Formula & System & Theory & Remark & Result \\
\hline
Pca21-phase ZrO$_2$ doped with 6.25% Gd and 3.12% Ti (cation-site basis) and containing 1.56% compensating O vacancies (O-site basis) & zero external stress, single Zr$_{29}$Gd$_2$TiO$_{63}$ SQS cell, concerted ferroelectric switching by O migration across the cation layers via Pbcm & DFT-LDA & not checked against measurements & switching barrier 123.0 meV per formula unit; energy of the reversed state relative to the start, with the dopants left in place 6.3 meV per formula unit; spontaneous polarization (half the charge switched along c) 67.2 μC/cm² \\
Pca2₁ HfO$_2$ with 6.25% Ti on the cation sites & film orientation (001), -1% biaxial strain, single quasi-random Hf$_{30}$Ti$_2$O$_{64}$ supercell, lowest unconstrained path located for switching 32 formula units & HSE06 on r²SCAN+rVV10 geometries & not checked against measurements & switching barrier 35.1 meV per formula unit \\
polar Pca2₁ ZrO$_2$ containing Y on 6.25% of cation sites together with compensating O-site vacancies on 1.56% of O sites & stress-free, single Zr$_{30}$Y$_2$O$_{63}$ special quasirandom structure, lowest-barrier path found without constraints for polarization reversal in 32 formula units & DFT-LDA & not checked against measurements & switching barrier 22.5 meV per formula unit \\
Ga-substituted wurtzite Al$_{0.75}$Sc$_{0.25}$N (8.33% cation-site substitution) & stress-free, one Al$_{32}$Sc$_{12}$Ga$_4$N$_{48}$ SQS, homogeneous ferroelectric reversal along the path through the layered-hexagonal nonpolar reference & DFT (r2SCAN) & not checked against measurements & switching barrier 149.6 meV per formula unit; energy of the reversed state relative to the start, with the dopants left in place 5.3 meV per formula unit \\